{"formula": "bixbyite In2O3", "sg": "Ia-3", "case": "Mg on In's site next to interstitial F, charge -1, spin 1/2, on the In site with 6 O at a mean 2.18 Å, about C1 symmetry, nucleus: In with 6 O at 2.13 to 2.26 Å, 2.26 Å from the atom with the most spin", "xc": "DD-PBE0 on HSE06 geometries", "remark": "a lower, rearranged state exists; the isotropic part lacks core polarization", "¹¹⁵In isotropic hyperfine constant [MHz]": -71.0, "anisotropic ¹¹⁵In hyperfine interaction constant b (A∥ = a + 2b) [MHz]": -2.38}